DFT results

dissociation of adsorbed H2O into adsorbed OH and H on Mo(321) with 1.2 preadsorbed ethylbenzene molecules per nm², 1.67 nm² cell, PhEt: ethylbenzene
functional: RPBE//rev-vdW-DF2
activation barrier from the adsorbed reactant: 0.66 eV
reverse activation barrier from the separately adsorbed products: 2.35 eV

reaction Ru(C6H6)(tmm)* → Ru(cyclo[CCHCHCHCHCH])(tmm)* + H* on Ru(0001) precovered with 7.5 NH per nm², 1.59 nm² cell, tmm: trimethylenemethane
functional: RPBE//rev-vdW-DF2
remark: the layer has a lower arrangement that the search missed; the barrier may be too high, as the path starts above the reactants' lowest state; the reactant is unbound in this method, so this means little
activation barrier from the adsorbed reactant: 0.35 eV

dissociation of adsorbed CH3CH2I into adsorbed CH3CHI and H on Cl-precovered Ir(111) (7.8 Cl atoms per nm²), 1.03 nm² cell
functional: RPBE//rev-vdW-DF2
remark: the barrier may be too high, as the path starts above the reactants' lowest state; the layer rearranges into a higher form than its reference, and a lower one may exist; the search may have missed a lower arrangement of the layer; the reactant is unbound in this method, so this means little
activation barrier from the adsorbed reactant: 2.05 eV

the reaction Rh(hfac)(CO)2* → Rh(CO)2* + hfac* on Rh(211) precovered with 1.1 hfac per nm², 1.78 nm² cell, hfac: hexafluoroacetylacetonate
functional: optB88-vdW//rev-vdW-DF2
remark: the same calculation in rev-vdW-DF2 missed its lab check on clean surfaces' barriers; DFT didn't follow the whole path
activation barrier from the adsorbed reactant: 1.42 eV
energy of the transition state relative to the gas-phase reactant: -1.94 eV